We ran r2SCAN with semicore states on an O atom (bonded to 1 In, 1 Ga and 1 Zn at 1.86 to 2.02 Å) in amorphous InGaZnO4 of low density (4.75 g/cm³) (defect-free, quenched sample 7) (remark: such values missed their lab check; a learned potential made the glass) and found that its quadrupole coupling C_Q of ¹⁷O is 5.07 MHz.